PET-OMat-S (machine-learned potential) predicts that VMn3Ga2C2 (No. 156) (remark: without LO-TO splitting) has a highest Γ-point phonon frequency of 683 1/cm.